Calculated properties

tetragonal MgCd2ZnTe4 (P-42m, #111) by HSE06 (remark: doubtful: it includes the strain energy of another functional's geometry) -> formation energy -0.70 eV atom⁻¹
tetragonal InRh2Si (P4/mmm, #123) by r2SCAN -> formation energy -0.66 eV atom⁻¹
orthorhombic TaWCN (Pmm2, #25) by PBEsol -> formation energy -0.75 eV atom⁻¹
monoclinic Li2HgSiS3Te (Cm, #8) by MACE-MPA-0 (machine-learned potential) -> formation energy -0.72 eV atom⁻¹
rhombohedral K2BaMoWO8 (R3m, #160) by r2SCAN -> formation energy -2.56 eV atom⁻¹
MgCaZn3Te5 (Imm2) by r2SCAN+D3(BJ) (remark: doubtful: it includes the strain energy of another functional's geometry) -> formation energy -0.81 eV atom⁻¹
InPO4 (I41/amd) by PBEsol -> formation energy -2.04 eV atom⁻¹
rhombohedral Pb2Zn3Se3Te2 (R3m, #160) by HSE06 -> formation energy -0.53 eV atom⁻¹
cubic Cu3Ni (Fm-3m, #225) by r2SCAN -> formation energy 0.05 eV atom⁻¹
cubic Fr2MoAgCl6 (Fm-3m, #225) by optPBE-vdW -> formation energy -1.48 eV atom⁻¹
tetragonal RbAlF4 (rubidium tetrafluoroaluminate) (P4/mmm, #123) by LDA -> formation energy -3.63 eV atom⁻¹
tetragonal Rb2SeCl4I2 (I4/mmm, #139) by PET-OMat-S+D3(BJ) (machine-learned potential) -> formation energy -1.29 eV atom⁻¹
Cd2Be3STe4 (R3m) by PET-MAD-S 1.6+D3(BJ) (machine-learned potential) -> formation energy -0.50 eV atom⁻¹
tetragonal Hf2WIn (P4/mmm, #123) by RPA@r2SCAN -> formation energy -0.12 eV atom⁻¹
cubic BaPb3F8 (Pm-3m, #221) by PBEsol -> formation energy -2.73 eV atom⁻¹
monoclinic Sr4Zn2SbAsBi2 (Cm, #8) by r2SCAN+D3(BJ) (remark: doubtful: it includes the strain energy of another functional's geometry) -> formation energy -0.95 eV atom⁻¹
MgPd3Ag2 (P-3m1) by HSE06 -> formation energy -0.43 eV atom⁻¹
orthorhombic MgZn3Te2SSe (Amm2, #38) by r2SCAN -> formation energy -0.84 eV atom⁻¹
Na2In3Br5 (C2/m) by WC (remark: doubtful: it includes the strain energy of another functional's geometry) -> formation energy -1.06 eV atom⁻¹
tetragonal ScTe (scandium monotelluride) (P4/nmm, #129) by r2SCAN -> formation energy -1.30 eV atom⁻¹
monoclinic WAlO4 (C2/m, #12) by LDA (remark: doubtful: it includes the strain energy of another functional's geometry) -> formation energy -2.88 eV atom⁻¹
CaCO3 (Ama2) by PBEsol -> formation energy -2.32 eV atom⁻¹ [measured: CaCO3 (limestone (calcite), R-3c): formation enthalpy -1206.9 kJ/mol (298.15 K)]
rhombohedral LaYSeTe (R3m, #160) by MS2 -> formation energy -1.79 eV atom⁻¹
monoclinic Rb2SrCd2O4 (C2/m, #12) by PBEsol -> formation energy -1.51 eV atom⁻¹